PBEsol predicts that Cu substituting for Pd in Mg5PdZn2 (Fmmm) (1 in 4) (remark: doubtful: the k-mesh, or the interpolation on it, may be too coarse) has a lattice constant a of 9.679 Å, a lattice constant b of 9.785 Å and a lattice constant c of 12.51 Å.
PBEsol predicts that MnFeNi2 (P4/mmm) has a lattice constant a of 3.496 Å and a lattice constant c of 3.539 Å.